First-principles data

alpha-cristobalite SiO2 (101) surface, single silanol coverage 4.9 /nm², reaction O-VOCl2* + H2O + H2O → O-VOCl(OH)* + HCl + H2O (co-reactant's ligand exchange; following O-H* + VOCl3 → O-VOCl2* + HCl; the grafted V is bonded to one O of the surface), slab model with a 1.63 nm² lateral cell / HSE06-D3(BJ)//r²SCAN+rVV10 (remark: not checked against measurements) / coadsorption energy Eco-ads of both molecules before they react, negative if bound -1.17 eV / E(separated products) − E(separated reactants) 0.11 eV / ΔE_rxn from the separated reactants to the adsorbed products, prior to desorption -0.61 eV / overall ΔE for desorbing the two volatile by-products 0.72 eV
β-Si3N4(0001) with a mixed termination of 6.0 NH2 nm⁻² and 6.0 NH nm⁻², etch step (*N)2Si(OH)2 + H2O(g) + H2O(g) → (*N)Si(OH)3 + *NH + H2O(g) (H2O breaking the Si-N back bond, with a second H2O as the proton's relay; once the site has reacted with 1 H2O; the site also has a dative bond to *NH2), simulation box with 1.50 nm² in-plane area / rev-vdW-DF2//r²SCAN+rVV10 (remark: not checked against measurements) / E(slab with both reactants co-adsorbed) − E(slab) − ΣE(isolated molecules) -1.10 eV